First-principles data

Formula & Case & Method & Remark & Result \\
\hline
SiH4 adsorbed on the silicon-terminated (112) face of tetragonal MoSi2 already covered with 6.5 bromine atoms per square nanometer & 1.24 nm² cell & optB88-vdW//rev-vdW-DF2 & the same calculation in rev-vdW-DF2 missed its lab check on clean surfaces; the surface itself rearranges; the layer has a lower arrangement that the search missed & chemisorption or physisorption energy (negative if bound) -0.31 eV; shift in adsorption energy vs. the clean surface (positive if weaker) -0.03 eV \\
NiCl2 adsorbed on Ni-terminated δ-Ni2Si(100) (axes b < a < c) precovered with 5.7 Cl per nm² & 1.05 nm² cell & r2SCAN+rVV10//rev-vdW-DF2 & the same calculation in rev-vdW-DF2 missed its lab check on clean surfaces; an adsorbed state may be short-lived; it may split as it lands & chemisorption or physisorption energy (negative if bound) -3.19 eV; shift in adsorption energy vs. the clean surface (positive if weaker) 0.50 eV \\
CH3C(CH2)NH2/CoSi2(110) with mixed Co/Si termination & - & optB88-vdW//rev-vdW-DF2 & the same calculation in rev-vdW-DF2 missed its lab check & chemisorption or physisorption energy (negative if bound) -1.74 eV; energy of formation from CH4(g), NH3(g) and H2(g) 1.48 eV \\
SiH2(NHtBu)2 adsorbed on Ge(100)-(2×1), with one OH and one H on each dimer, and every OH on the same side of the row & coverage 0.39 per nm², intact & rev-vdW-DF2//r2SCAN+rVV10 & not checked against measurements; at best metastable, as a reacted form is lower in r2SCAN+rVV10 & E_slab+ads − E_slab − E_ads,free -0.93 eV \\
I* on Co/Si-terminated CoSi(100) with 3.4 CO* per nm² & 1.17 nm² cell & optB88-vdW//rev-vdW-DF2 & the same calculation in rev-vdW-DF2 missed its lab check on clean surfaces & chemisorption or physisorption energy (negative if bound) -2.76 eV; shift in adsorption energy vs. the clean surface (positive if weaker) -0.07 eV \\
Ru(acac)3 adsorbed on Ru(10-15) precovered with 8.9 H per nm² & 1.69 nm² cell, acac: acetylacetonate & rev-vdW-DF2 & this method missed its lab check on clean surfaces & chemisorption or physisorption energy (negative if bound) -3.71 eV; shift in adsorption energy vs. the clean surface (positive if weaker) 1.88 eV \\
(CH3)3CNH2 adsorbed on Ir(111) precovered with 7.8 CO per nm² & 1.03 nm² cell & rev-vdW-DF2 & this method missed its lab check on clean surfaces; the layer rearranges into a higher form than its reference, and a lower one may exist & chemisorption or physisorption energy (negative if bound) -0.84 eV; shift in adsorption energy vs. the clean surface (positive if weaker) 0.74 eV \\
SiMe3Cl adsorbed on bare tetragonal SrTiO3(001), SrO-ended & coverage 0.83 per nm², intact & rev-vdW-DF2//r2SCAN+rVV10 & not checked against measurements; the real surface's reconstruction is left out; at best metastable, as a reacted form is lower in r2SCAN+rVV10 & E_slab+ads − E_slab − E_ads,free -0.55 eV \\